| Compound | Space group | Functional | Result |
|---|---|---|---|
| AlGaCuHf | Pmmm, #47 | DFT-r2SCAN | reflectance at 450 nm 52 %; reflectance at 550 nm 48 %; reflectance at 633 nm 48 %; reflectance at 650 nm 49 % |
| Ba8P5At | I-4, #82 | r2SCAN+rVV10 | electron DOS mass mde 0.67 m0; conduction-band effective DOS at 300 K 1.4e+19 cm^-3; splitting between the lowest and second-lowest conduction bands 0.07 eV; effective mass (holes) 1.0 m0; hole density-of-states effective mass 0.99 m0; valence-band effective DOS at 300 K 2.5e+19 cm^-3 |
| YSrRbCl6 | P-31c, #163 | r2SCAN+rVV10 | electron DOS mass mde 10 m0; conduction-band effective DOS at 300 K 8.2e+20 cm^-3; splitting between the lowest and second-lowest conduction bands 0.00 eV; effective mass (holes) 9.5 m0; hole density-of-states effective mass 18 m0; valence-band effective DOS at 300 K 1.9e+21 cm^-3 |
| BaAgCs2Br5 | Cmc21, #36 | r2SCAN+rVV10 | cell volume per atom 38 Å³/atom |
| Zn16AuY2 | R3m, #160 | DFT-r2SCAN | real part of the dielectric function at 633 nm 0.99; Im(ε) at 633 nm 22 |
| C11H16Cl2HgN4 | P-1, #2 | r2SCAN+rVV10 | mh* at 18° from [110] 19 m0; mh* at 11° from [1−10] 20 m0; m* of holes at 17° from the normal to (001) 37 m0 |
| Mn3Mo2Si | P63/mmc, #194 | DFT-r2SCAN | Mn NQCC (absolute value) 19.4 MHz; highest Mn NQR frequency 5.57 MHz; main component Vzz of the EFG tensor at Si -3.50 ×10²¹ V/m²; ηQ(Si) 0.07 |
| Ni4Ge3Te | Pmm2 | DFT-r2SCAN | lightness in the CIE L*a*b* color space 79; color coordinate a* 1; colour coordinate b* 12; chroma in the CIE L*a*b* colour space 12 |
| InZn7Cu5 | Imm2, #44 | DFT-r2SCAN | average net Bader charge per Cu atom -0.22 e; average net Bader charge per Zn atom 0.10 e; average net Bader charge per In atom 0.38 e |
| Ti2Fe3Ge | P63/mmc | DFT-r2SCAN | logarithmic volume derivative of the magnetic moment 1.75; bulk modulus B 147 GPa |
| RuCo2YC | P4/mmm, #123 | DFT-r2SCAN | mean imaginary part of the interband dielectric function from 800 to 2500 nm 25 |
| ZnAu5Cu4 | P4/mmm, #123 | DFT-r2SCAN | N(EF) 0.28 per eV per atom |
| SnCsBrCl2 | I4/mcm, #140 | r2SCAN+rVV10 | dNN(Sn–Cl) 2.78 Å; dNN(Sn–Br) 2.93 Å; dNN(Cs–Cl) 3.59 Å |
| Ca2BiO6As | Cmc21, #36 | DFT-r2SCAN | Pugh's ratio B/G 2.20; longitudinal sound velocity vL 4.68 km s⁻¹; shear wave velocity 2.49 km s⁻¹; average sound speed v_avg 2.78 km s⁻¹; Debye temperature TD 338 K; κ_min 0.90 W/m-K |
| Y6P3SeS2 | C2/m, #12 | DFT-r2SCAN | resistivity–mean free path product along the worst axis 21.7 ×10⁻¹⁶ Ω m² |
| Co6FeTi | P4/mmm, #123 | DFT-r2SCAN | number of electrons in occupied 3d states per Ti atom 3.0; occupied Ti 3d band centre relative to EF -2.69 eV; number of electrons in occupied 3d states per Fe atom 6.7; occupied Fe 3d band centre relative to EF -3.11 eV; number of electrons in occupied 3d states per Co atom 7.8; occupied Co 3d band centre relative to EF -2.65 eV |